According to r2SCAN meta-GGA, a Zn atom (bonded to 4 O; 3.14 Å from the defect) at an O vacancy with one H 2.5 Å away (charge -1; as H on metal; the missing O was bonded to 2 In and 2 Zn; the metals nearest to the vacant site are In at 1.7 Å, Zn at 1.8 Å, In at 2.1 Å, Zn at 2.3 Å and Ga at 3.4 Å) in amorphous InGaZnO4 of low density (5.24 g/cm³) (remark: such values missed their lab check; a learned potential made the glass; it may ionize in a larger cell; metals trap two of the electrons, and in HSE06 such forms are almost never as stable as charge +1) has an electric quadrupole interaction constant C_Q(⁶⁷Zn) of -23.8 MHz and an EFG tensor asymmetry of 0.26. According to LAK on r2SCAN geometries, a Zn atom (bonded to 4 O; 2.62 Å from the defect) at an O vacancy holding two H (charge +2; as one H on metal and a hydroxyl; the missing O was bonded to 1 Ga and 3 Zn; nearest metals Ga at 1.7 Å, Zn at 2.1 Å, Zn at 2.3 Å, Zn at 2.9 Å and Ga at 3.4 Å) in amorphous Ga-Zn oxide (Ga:Zn = 1:2) (remark: such values missed their lab check; a learned potential made the glass) has an electric quadrupole interaction constant C_Q(⁶⁷Zn) of 25.6 MHz. At the HSE06 on r2SCAN geometries level, a Zn atom (bonded to 4 O; 2.82 Å from the defect) at an O vacancy holding one H (charge +1; as H on metal; the missing O was bonded to 1 In and 3 Zn; nearest metals Zn at 2.1 Å, Zn at 2.2 Å, Zn at 2.4 Å, In at 2.4 Å and Zn at 3.1 Å) in amorphous In-Zn mixed oxide with a molar In-to-Zn ratio of 1:5 (remark: such values missed their lab check; a learned potential made the glass; the sign means little, as η is near 1) shows an electric quadrupole interaction constant C_Q(⁶⁷Zn) of -17.5 MHz. According to HSE06 on r2SCAN geometries, a Zn atom (bonded to 4 O at 1.89 to 2.25 Å) in amorphous Ga-Zn oxide (Ga:Zn = 2:1) (defect-free, quenched sample 7) (remark: such values missed their lab check; a learned potential made the glass) has an electric quadrupole interaction constant C_Q(⁶⁷Zn) of 42.5 MHz. At the LAK on r2SCAN geometries level, a Zn atom (bonded to 4 O; 4.00 Å from the defect) at interstitial H (charge -1; as a hydroxyl; nearest metals Zn at 2.2 Å, Zn at 2.5 Å, Zn at 2.6 Å, In at 2.8 Å and In at 2.9 Å) in amorphous In-Zn mixed oxide with a molar In-to-Zn ratio of 1:2 (remark: such values missed their lab check; a learned potential made the glass; it may ionize in a larger cell; metals trap two of the electrons, and in HSE06 such forms are almost never as stable as charge +1; the sign means little, as η is near 1) shows an electric quadrupole interaction constant C_Q(⁶⁷Zn) of 19.9 MHz. At the HSE06 on r2SCAN geometries level, a Zn atom (bonded to 5 O; to 4 O without the defect; 3.68 Å from the defect) at an O vacancy holding one H (charge -1; as H on metal; the missing O was bonded to 1 Ga and 2 Zn; nearest metals Ga at 1.8 Å, Zn at 1.9 Å, Zn at 2.5 Å, Ga at 2.9 Å and Zn at 3.4 Å) in amorphous InGaZnO_x (In/Ga/Zn molar ratio 1/3/6) (remark: such values missed their lab check; a learned potential made the glass; it may ionize in a larger cell; metals trap two of the electrons, and in HSE06 such forms are almost never as stable as charge +1) shows an electric quadrupole interaction constant C_Q(⁶⁷Zn) of 12.4 MHz. At the r2SCAN meta-GGA level, a Zn atom (bonded to 5 O at 1.90 to 2.18 Å) in amorphous InGaZnO_x (In/Ga/Zn molar ratio 3/2/1) (defect-free, melt-quenched sample 8) (remark: such values missed their lab check; a learned potential made the glass) shows an electric quadrupole interaction constant C_Q(⁶⁷Zn) of 8.8 MHz and an EFG tensor asymmetry of 0.38. At the LAK on r2SCAN geometries level, a Zn atom (bonded to 4 O; 3.05 Å from the defect) at an O vacancy with one H 3.8 Å away (charge -1; as H on metal; the missing O was bonded to 1 In, 1 Ga and 2 Zn; the metals nearest to the vacant site are Zn at 1.6 Å, In at 1.6 Å, Zn at 2.1 Å, Zn at 2.4 Å and Ga at 2.9 Å) in amorphous InGaZnO_x (In/Ga/Zn molar ratio 1/1/4) (remark: such values missed their lab check; a learned potential made the glass; it may ionize in a larger cell; metals trap two of the electrons, and in HSE06 such forms are almost never as stable as charge +1) shows an electric quadrupole interaction constant C_Q(⁶⁷Zn) of 14.5 MHz. At the LAK on r2SCAN geometries level, a Zn atom (neighbours O at 2.01, 2.01, 2.04, 2.11 and 2.16 Å; nearest metal Zn at 2.92 Å; 2.62 Å from the defect) at interstitial H (charge +1; as a hydroxyl; nearest metals Zn at 2.3 Å, Zn at 2.5 Å, Zn at 2.5 Å, Zn at 2.6 Å and Ga at 2.8 Å) in amorphous InGaZnO_x (In/Ga/Zn molar ratio 2/1/3) (remark: such values missed their lab check; a learned potential made the glass) shows an electric quadrupole interaction constant C_Q(⁶⁷Zn) of 14.1 MHz and an EFG tensor asymmetry of 0.73. At the LAK on r2SCAN geometries level, a Zn atom (bonded to 4 O; 3.38 Å from the defect) at interstitial H (charge -1; as a hydroxyl; nearest metals Zn at 2.3 Å, Zn at 2.5 Å, Zn at 2.8 Å, Zn at 3.0 Å and Zn at 3.4 Å) in amorphous Ga-Zn oxide (Ga:Zn = 1:5) (remark: such values missed their lab check; a learned potential made the glass; metals trap two of the electrons, and in HSE06 such forms are almost never as stable as charge +1; includes a lasting rearrangement of the glass) shows an electric quadrupole interaction constant C_Q(⁶⁷Zn) of 46.3 MHz. According to LAK on r2SCAN geometries, a Zn atom (bonded to 4 O; 3.94 Å from the defect) at interstitial H (charge -1; as a hydroxyl; nearest metals Ga at 2.4 Å, Ga at 2.5 Å, Ga at 2.9 Å, Ga at 3.0 Å and Ga at 3.2 Å) in amorphous Ga-Zn mixed oxide with a molar Ga-to-Zn ratio of 5:1 (remark: such values missed their lab check; a learned potential made the glass; metals trap two of the electrons; includes a lasting rearrangement of the glass) has an electric quadrupole interaction constant C_Q(⁶⁷Zn) of -26.2 MHz. At the r2SCAN meta-GGA level, a Zn atom (bonded to 4 O at 1.93 to 2.01 Å) in amorphous InGaZnO_x (In/Ga/Zn molar ratio 1/3/2) (defect-free, melt-quenched sample 6) (remark: such values missed their lab check; a learned potential made the glass) shows an electric quadrupole interaction constant C_Q(⁶⁷Zn) of 13.2 MHz and an EFG tensor asymmetry of 0.74. According to HSE06 on r2SCAN geometries, a Zn atom (bonded to 4 O at 1.91 to 2.31 Å) in amorphous Ga-Zn mixed oxide with a molar Ga-to-Zn ratio of 1:1 (defect-free, melt-quenched sample 3) (remark: such values missed their lab check; a learned potential made the glass) has an electric quadrupole interaction constant C_Q(⁶⁷Zn) of 37.3 MHz. According to r2SCAN meta-GGA, a Zn atom (bonded to 3 O and 1 H; to 4 O without the defect; 1.89 Å from the defect) at an O vacancy with one H 3.4 Å away (charge -1; as H on metal; the missing O was bonded to 1 Ga and 3 Zn; the metals nearest to the vacant site are Zn at 1.5 Å, Ga at 1.6 Å, Zn at 2.8 Å, Zn at 3.3 Å and Zn at 3.4 Å) in amorphous InGaZnO_x (In/Ga/Zn molar ratio 1/1/2) (remark: such values missed their lab check; a learned potential made the glass; metals trap two of the electrons, and in HSE06 such forms are almost never as stable as charge +1) has an electric quadrupole interaction constant C_Q(⁶⁷Zn) of 29.3 MHz and an EFG tensor asymmetry of 0.25. At the HSE06 on r2SCAN geometries level, a Zn atom (bonded to 4 O; 3.53 Å from the defect) at an O vacancy holding one H (charge +1; as H on metal; the missing O was bonded to 1 In, 1 Ga and 1 Zn; nearest metals Ga at 1.8 Å, Zn at 2.3 Å, In at 2.6 Å, Ga at 3.2 Å and Zn at 3.3 Å) in amorphous In-Ga-Zn oxide (In:Ga:Zn = 1:2:1) (remark: such values missed their lab check; a learned potential made the glass) shows an electric quadrupole interaction constant C_Q(⁶⁷Zn) of 23.6 MHz. At the LAK on r2SCAN geometries level, a Zn atom (bonded to 4 O; 3.10 Å from the defect) at an O vacancy with one H 2.2 Å away (charge -1; as H on metal; the missing O was bonded to 1 In and 2 Ga; the metals nearest to the vacant site are Ga at 1.0 Å, Ga at 1.8 Å, In at 2.7 Å, In at 3.0 Å and Zn at 3.4 Å) in amorphous InGaZnO_x (In/Ga/Zn molar ratio 2/1/1) (remark: such values missed their lab check; a learned potential made the glass; metals trap two of the electrons, and in HSE06 such forms are almost never as stable as charge +1) shows an electric quadrupole interaction constant C_Q(⁶⁷Zn) of 37.3 MHz. At the r2SCAN meta-GGA level, a Zn atom (bonded to 5 O; to 4 O without the defect; 2.69 Å from the defect) at interstitial H (charge -1; as a hydroxyl; nearest metals Zn at 2.4 Å, Ga at 2.5 Å, In at 2.6 Å, Zn at 2.7 Å and Zn at 2.7 Å) in amorphous InGaZnO_x (In/Ga/Zn molar ratio 1/4/1) (remark: such values missed their lab check; a learned potential made the glass; it may ionize in a larger cell; metals trap two of the electrons, and in HSE06 such forms are almost never as stable as charge +1) shows an electric quadrupole interaction constant C_Q(⁶⁷Zn) of -8.5 MHz and an EFG tensor asymmetry of 0.75. At the r2SCAN meta-GGA level, a Zn atom (neighbours O at 1.97, 1.97, 1.98 and 2.01 Å; nearest metal Zn at 2.84 Å; 2.41 Å from the defect) at interstitial H (charge +1; as a hydroxyl; nearest metals Zn at 2.4 Å, In at 2.5 Å, In at 2.6 Å, In at 2.7 Å and In at 3.0 Å) in amorphous InGaZnO_x (In/Ga/Zn molar ratio 5/1/6) (remark: such values missed their lab check; a learned potential made the glass; the structure isn't a minimum in HSE06) shows an electric quadrupole interaction constant C_Q(⁶⁷Zn) of 30.8 MHz and an EFG tensor asymmetry of 0.22. According to HSE06 on r2SCAN geometries, a Zn atom (bonded to 4 O; 2.87 Å from the defect) (the lower in coupling of 2 such) at an O vacancy (charge +2; the missing O was bonded to 2 In and 2 Zn; nearest metals In at 2.4 Å, In at 2.5 Å, Zn at 2.5 Å, Zn at 2.9 Å and Zn at 2.9 Å) in amorphous In-Zn oxide (In:Zn = 1:3) (remark: such values missed their lab check; a learned potential made the glass) has an electric quadrupole interaction constant C_Q(⁶⁷Zn) of -15.1 MHz.